DFT results

- La-Cu compound La2Cu in #12: linear response in PBEsol electron-phonon mass enhancement parameter λ 1.01
- Rh-Pb compound RhPb2 in #225: linear response in PBEsol electron-phonon mass enhancement parameter λ 0.48
- lanthanum iridium germanide LaIrGe in #109: linear response in PBEsol electron-phonon mass enhancement parameter λ 0.68
- Y2C2HCl in #8: linear response in r2SCAN electron-phonon mass enhancement parameter λ 0.77
- Tl-Bi compound Tl2Bi in #189: linear response in r2SCAN electron-phonon mass enhancement parameter λ 1.10
- RaAg2 in I41/amd: linear response in PBEsol electron-phonon mass enhancement parameter λ 0.26
- Ca-Cu-In compound CaCuIn2 in #63: linear response in PBEsol electron-phonon mass enhancement parameter λ 0.25
- strontium technetium phosphide SrTc2P2 in #139: linear response in PBEsol electron-phonon mass enhancement parameter λ 0.62
- Ti3Re3BeSi2 in P-62m: linear response in PBEsol electron-phonon mass enhancement parameter λ 0.47
- Pd-Au compound PdAu2 in #63: linear response in PBEsol electron-phonon mass enhancement parameter λ 0.08
- zirconium nitride Zr6N in #162: linear response in PBEsol electron-phonon mass enhancement parameter λ 0.82
- Nb-Pd-Cu compound NbPdCu4 in #216: linear response in PBEsol electron-phonon mass enhancement parameter λ 0.56